First-principles data

Q: What does hybrid DFT (HSE06) give for substitutional magnesium on the zinc site (Mg(Zn)) (site 2 of 3) in monoclinic CdZn3S2Se2 (Pm) (1/12 substitution)?
A: The computed max. energy gap near EF is 2.455 eV and the computed energy gap between occupied and unoccupied states is 2.455 eV.

Q: What does MEAM (force field) give for trigonal PdNi (P3m1)?
A: The volume per atom is 13 Å3/atom.

Q: What does MACE-MPA-0 (machine-learned potential) give for substitutional silicon on the gallium site (Si(Ga)) (site 2 of 2) in monoclinic In3Ga2AsSb4 (C2) (1/6 substitution)?
A: The ΔE_sub is 1.0 eV.

Task: estimate the hybrid DFT (HSE06) result for the (110) surface of MoCu (P4/mmm) (7.2 Å film).
Answer: vacuum work function 4.1 eV

Task: estimate the evGW0@r2SCAN result for substitutional iodine on the bromine site (I(Br)) in tetragonal Cs2SnBr2Cl4 (I4/mmm) (1/8 substitution) (remark: doubtful).
Answer: computed max. energy gap near EF 4.676 eV

Task: estimate the DFT-LDA result for rhombohedral NaAlSnPbO6 (R3).
Answer: conduction-band effective mass 0.27 m0

Q: What does PET-OMat-S (machine-learned potential) give for substitutional zinc on the copper site (Zn(Cu)) in monoclinic DyCu4Al8 (C2/m) (1/8 substitution)?
A: The ΔE_sub is 0.8 eV.

Task: estimate the DFT (r2SCAN) result for a (100) slab of SrAuP (thickness ≈ 8 Å, indices referred to the ordered cell, Ag substituted for the outermost Au).
Answer: vacuum work function 3.3 eV

Task: estimate the r2SCAN+D3(BJ) result for Zr3VS8 (R-3m).
Answer: total magnetic moment per atom 0.1 μB per atom

Q: What does HISS give for orthorhombic BaLaNO (Pca21)?
A: The computed bandgap energy is 2.4 eV.

Q: What does hybrid DFT (HSE06) give for SnGeSeTe (Pm)?
A: The computed max. energy gap near EF is 0.307 eV and the computed energy gap between occupied and unoccupied states is 0.307 eV.

Task: estimate the r2SCAN+SOC result for substitutional gallium on the arsenic site (Ga(As)) in orthorhombic Y4AsTe3 (Cmmm) (1/4 substitution).
Answer: electronic density of states near the Fermi level (within about 0.4 eV) 0.406 states/eV per atom